Simulation summary

Q: What does r²SCAN+rVV10 give for SrNdAgSe2S in Cmcm?
A: The volume is 25.3 Å³ per atom.

Task: estimate the r²SCAN+rVV10 result for C2H2N4O12 in P21/c.
Answer: mean Bader charge (C) 0.99 e, mean Bader charge (H) 0.18 e, mean Bader charge (N) 0.90 e and mean Bader charge (O) -0.50 e

Q: What does r²SCAN+U give for NiMn4O8 in C2/m?
A: The magnetisation is 0.96 T.

Task: estimate the r²SCAN+SOC result for Zn2Si2AsP3 in C2.
Answer: valence split off energy 0.12 eV, valence spin splitting 2 meV, valence spin splitting coefficient α 0.18 eV Å and conduction spin splitting 0.00 meV

Q: What does r²SCAN give for MnNi9Ga2 in P4/mmm?
A: The mean Bader charge (Mn) is 0.69 e, the mean Bader charge (Ni) is -0.18 e and the mean Bader charge (Ga) is 0.45 e.

Q: What does r²SCAN give for Mo3Zn2N in P4132?
A: The field gradient Vzz (Mo) is 8.88 ×10²¹ V/m², the field gradient's asymmetry (Mo) is 0.46, the quadrupole coupling size (Mo) is 4.72 MHz, the highest NQR line (Mo) is 1.37 MHz, the field gradient Vzz (Zn) is -2.20 ×10²¹ V/m² and the field gradient's asymmetry (Zn) is 0.00.

Q: What does r²SCAN give for BaLa2F8 in C2/m?
A: The distance to the next valence band is 0.02 eV.

Q: What does r²SCAN+rVV10 give for TmYAg2Te4 in Cmm2?
A: The mean electron mass is 0.62 electron masses.

Q: What does r²SCAN give for Au2InBi in Pmmn?
A: The plasma frequency is 5.74 eV, the rms Fermi velocity is 9.36 ×10⁵ m/s, the resistivity times mean free path is 14.7 ×10⁻¹⁶ Ω m², the lowest plasma frequency is 5.41 eV, the highest plasma frequency is 6.13 eV and the resistivity times mean free path along best axis is 13.4 ×10⁻¹⁶ Ω m².

Task: estimate the r²SCAN+U result for BiFe(AsO4)2 in I-4m2.
Answer: electron mass (in the ab plane) 35 m_e and electron mass (along c) 14 m_e

Q: What does r²SCAN give for SrNi2Ir in Pmmn?
A: The plasma frequency is 2.50 eV, the rms Fermi velocity is 2.89 ×10⁵ m/s, the resistivity times mean free path is 23.5 ×10⁻¹⁶ Ω m², the lowest plasma frequency is 0.66 eV, the highest plasma frequency is 3.35 eV and the resistivity times mean free path along best axis is 12.9 ×10⁻¹⁶ Ω m².

Task: estimate the r²SCAN result for Ca2AlTaO6 in C2/m.
Answer: cohesive energy with spin-orbit coupling 6.59 eV/atom